Relaxed structures from a DFT study of the gas-phase ligand exchange MoH(O)2I + SiH4 → MoH2(O)2 + SiH3I

They can include metastable forms and fragments. Learned potentials proposed many of the starting structures.

The products' complex (5 H, 1 I, 1 Mo, 2 O and 1 Si atoms, singlet), relaxed in ωB97X-D3(BJ):
10
pbc="F F F"
Mo 1.779 0.099 -0.612
H 2.069 1.786 -0.578
I -0.453 1.627 0.279
O 2.056 -0.27 -2.221
O 2.969 -0.483 0.413
Si -2.019 -0.227 0.686
H 0.465 -0.935 -0.238
H -1.393 -1.08 1.714
H -2.199 -0.91 -0.609
H -3.273 0.393 1.167
